Computed values

Within r2SCAN+rVV10, a gain peak (mostly the O-H stretch of weakly hydrogen-bonded OH bonded to two Hf; the lower in wavenumber of 2 such) in the infrared difference spectrum (after less before, reacting groups only, field normal to the surface, 20 cm-1 line width) of the step O-H* + HfCl4 → O-HfCl3* + HCl on a-HfO₂ with 6.7 surface OH sites per nm² (1.2 nm² cell) (remark: such values missed their lab check in r2SCAN+rVV10; one small patch, and a learned potential made the glass; the product may have lower forms) is found to have a harmonic frequency ω of 3676 cm⁻¹.
Within rev-vdW-DF2, Al(CH3CH(CH2)CH3) adsorbed on Al/Cu-terminated θ-CuAl2(101) is found to have a shortest interfacial Al–Cu bond, adsorbate Al to surface Cu of 2.52 Å, a shortest bond from adsorbate Al to surface Al of 2.75 Å, an internal Al-C bond length of the adsorbate of 1.99 Å and a r(C–C) within the adsorbate of 1.53 Å.
Within r2SCAN ΔSCF on r2SCAN+rVV10 geometries, an O atom (bonded to C; O-C 1.15 Å) of intact adsorbed Mo(CO)6 on bare hexagonal La₂O₃(0001) surface (coverage 0.83 per nm²) (remark: its lab check passed, but had no case like this; the substrate's O line converged slowly; a bond of the surface opens; a little less sure, as it converged slowly) is found to have an O 1s binding energy shift relative to the substrate peak of 4.23 eV and a final-state contribution to the O 1s core-level shift relative to the substrate peak of 0.98 eV.
Within r2SCAN-D4//rev-vdW-DF2, solid Sn(tBu)2(OAc)2 (molecular crystal, space group P21/c, 4 formula units per primitive cell) (remark: the same calculation in rev-vdW-DF2 missed its lab check on differences between like compounds; melting and decomposition are ignored; this method overstates metal-organics' vapor pressures, on average over tenfold) is found to have a log10 of the vapor pressure in Pa at 25 °C of 0.6, a log10 of the vapor pressure in Pa at 50 °C of 1.9, a log10 of the vapor pressure in Pa at 100 °C of 3.9, a log10 of the vapor pressure in Pa at 150 °C of 5.5 and a temperature giving 1 Torr saturation vapor pressure over the solid of 328 K.
a 2-atom rhenium nucleus on the surface of monolayer MoSe₂ (lowest heaped or upright form) was studied in r2SCAN+rVV10, where its shortest Re-Re internuclear distance in the cluster equals 2.16 Å, its shortest distance to a surface Se atom equals 2.44 Å, its net Bader charge of the cluster equals 0.41 e, its cluster net spin magnetic moment from Hirshfeld analysis equals 2.1 μ_B and its cluster/support interaction energy with the isolated cluster kept at its adsorbed geometry (positive for attraction) equals 2.61 eV.
Within DFT-HSE06, an oxygen monovacancy in alpha-quartz germanium(IV) oxide (P3₁21, no. 152) (net spin 1 μB at charge +1 and 0 μB at charge 0, in a metastable form at charge 0) (remark: one charge is never the lowest (negative U); from an extrapolated curve; such barriers missed their lab check, and real ones can be far lower) is found to have a ΔEb for hole capture, q = 0 (classical, from potential energy curves along the configuration coordinate) of 1.35 eV.
One impact of a neutral 50 eV Ar atom on α-cristobalite SiO2(101) with 4.9 F per nm² (incident along the normal, on a line that passes 0.67 Å from F 0.9 Å above the top and 1.21 Å from Si 0.6 Å below the top, slab at 0 K, at the moment of the greatest force on the projectile) was studied in RPBE on r2SCAN geometries (remark: not checked against measurements; one trajectory, not a mean), where its P.E. w.r.t. the resting slab and a non-interacting projectile equals 16.46 eV.
Nb on Si's site at the 30° Shockley partial in Si (Fd-3m) (Burgers vector 1/6⟨112⟩, line along ⟨110⟩, glide plane (111), core structure: glide set, with its core atoms paired along the line, one defect per 15.4 Å of line) was studied in HSE06 on r2SCAN geometries (remark: the same calculation in r2SCAN missed its lab check), where its Eb to the dislocation (q = 0, Eb > 0 attractive) equals 1.27 eV, its Eb to the dislocation (q = +1, Eb > 0 attractive) equals 1.42 eV and its Eb to the dislocation (q = -1, Eb > 0 attractive) equals 0.87 eV.